At the DFT (r2SCAN) level, MnV4N5 (space group R3m) (remark: the magnetic order is undecided) shows a total magnetic moment per atom of 0.30 μ_B/atom.

At the DFT (r2SCAN) level, B2CS (space group I-42d) shows a total magnetic moment per atom of 0.00 μ_B/atom.

According to DFT (PBE), TaCrFe4Ge2 (space group R-3m) has a total magnetic moment per atom of 0.38 μ_B/atom.

According to DFT (PBE), RbMnCrF6 (space group Imma) has a total magnetic moment per atom of 0.00 μ_B/atom.

At the DFT (r2SCAN) level, Pb2FeTaO6 (space group R3) shows a total magnetic moment per atom of 0.00 μ_B/atom.

According to r2SCAN+D4, hypochlorous acid (space group R-3) has a total magnetic moment per atom of 0.00 μ_B/atom.

According to DFT (PBEsol), Zr3S2Cl6 (space group P-3m1) has a total magnetic moment per atom of 0.00 μ_B/atom.

At the DFT (PBE) level, Ta5Os2Al (space group I4/mmm) shows a total magnetic moment per atom of 0.00 μ_B/atom.

At the DFT (r2SCAN) level, La2MgZrO6 (space group R-3) shows a total magnetic moment per atom of 0.00 μ_B/atom.

According to r2SCAN+rVV10, KNi2F8 (space group P-1) has a total magnetic moment per atom of 0.27 μ_B/atom.

According to hybrid DFT (HSE06), LiLuSe2 (space group P4/mmm) has a total magnetic moment per atom of 0.00 μ_B/atom.

At the DFT (r2SCAN) level, RbNiFeCl6 (space group P312) shows a total magnetic moment per atom of 0.78 μ_B/atom.